* a W vacancy in a stack of amorphous Al2O3 between W(110) electrodes with 6.2 more O per nm², in the electrode's outer plane at interface 1, at a site bonded to 2 O + 6 W, 8.8×10¹³ per cm²: r2SCAN (remark: one site in one model) shortest distance across the vacancy, W-W 2.55 Å